r²SCAN+U+rVV10 shifted to the HSE06 gap gives C2H8N2O7V2Zn2 in P21 a n(0) of 1.88, an electronic contribution to the dielectric constant of 3.52, a refractive index at a wavelength of 589 nm of 1.92, a long-wavelength refractive-index anisotropy of 0.056, a Δn at 589 nm of 0.061 and a reciprocal dispersive power of 28. r²SCAN shifted to the HSE06 gap gives Li5SiP3 in Cc a n(0) of 2.58, an electronic contribution to the dielectric constant of 6.66, a refractive index at a wavelength of 589 nm of 2.96, a long-wavelength refractive-index anisotropy of 0.285, a Δn at 589 nm of 0.436 and an energy at which direct absorption first reaches 1 per micrometre of 2.14 eV.